Compound & Theory & N(E) within ~0.2 eV of E$_{F}$ [states/eV per atom] & Average Fermi velocity [10⁵ m/s] \\
\hline
body-centered cubic Mo & r2SCAN meta-GGA & 0.564 & 8.394 \\